Simulation summary

Calculations on LaFe2Si2 (space group I4/mmm) with PBE yield a formation energy of -0.62 eV/atom.
With r2SCAN, we obtain for GaInSe2 (space group P-6m2, #187) (remark: doubtful: it includes the strain energy of another functional's geometry) a formation energy of -0.66 eV/atom.
Calculations on SnGeTe2 (space group Fd-3m) with PET-OMAD-S (machine-learned potential) yield a formation energy of -0.19 eV/atom.
Calculations on Mo3Ta (space group Pm-3n, #223) with revPBE yield a formation energy of 0.07 eV/atom.
Calculations on Zr3SrBa2O9 (space group Cmmm, #65) with PBE (remark: doubtful: it includes the strain energy of another functional's geometry) yield a formation energy of -3.26 eV/atom.
With MACE-MPA-0+D3(BJ) (machine-learned potential), we obtain for AlBN2 (space group R3, #146) a formation energy of -0.99 eV/atom.
With RPBE+D3, we obtain for Al2AsSb (space group P-4m2, #115) a formation energy of -0.29 eV/atom.
Calculations on Bi2FeAlO6 (space group P4/mmm) with PBE yield a formation energy of -1.50 eV/atom.
With PBE, we obtain for Ta3VSe10 (space group Pmm2) a formation energy of -0.34 eV/atom.
Calculations on PbB2SnO6 (space group R-3, #148) with PBE yield a formation energy of -1.94 eV/atom.
Calculations on NiTaSi (space group F-43m, #216) with LDA yield a formation energy of -0.40 eV/atom.
Calculations on In3BP2As2 (space group Cm) with revPBE (remark: doubtful: it includes the strain energy of another functional's geometry) yield a formation energy of -0.03 eV/atom.
With rev-vdW-DF2, we obtain for NbTiN2 (space group P4/mmm, #123) a formation energy of -1.58 eV/atom.
Calculations on SnZrSr2O6 (space group Amm2, #38) with TPSS (remark: doubtful: it includes the strain energy of another functional's geometry) yield a formation energy of -2.84 eV/atom.
With PBE, we obtain for Fe3Cr3Ta6C2 (space group Imm2, #44) a formation energy of -0.32 eV/atom.
Calculations on PdPt2Ni9 (space group P4/mmm, #123) with PW91 (remark: doubtful: it includes the strain energy of another functional's geometry) yield a formation energy of -0.03 eV/atom.